First-principles data

wurtzite gallium nitride, fluorine–manganese defect pair (Fᵢ–Mn_Ga), charge +1, spin 1, about Cs symmetry, nucleus: Ga with 4 N at 1.93 to 1.98 Å, 3.23 Å from the atom with the most spin, mean of 2 alike
functional: PBEsol on HSE06 geometries
remark: may be spin-contaminated; the isotropic part lacks core polarization
isotropic ⁶⁹Ga hyperfine coupling a: 22.0 MHz
axial ⁶⁹Ga hyperfine coupling b (A∥ = a + 2b): 1.26 MHz

beta-gallium oxide, iron–calcium defect pair (Fe_Ga–Ca_Ga), charge +1, spin 3/2, on the Ga site with 6 O at a mean 2.00 Å and the Ga site with 6 O at a mean 2.00 Å, about C1 symmetry, nucleus: Ga with 6 O at 1.91 to 2.11 Å, 3.06 Å from the atom with the most spin
functional: PBEsol on HSE06 geometries
remark: the ground state is unsure; the isotropic part lacks core polarization
isotropic ⁶⁹Ga hyperfine coupling a: 2.46 MHz
axial ⁶⁹Ga hyperfine coupling b (A∥ = a + 2b): 0.86 MHz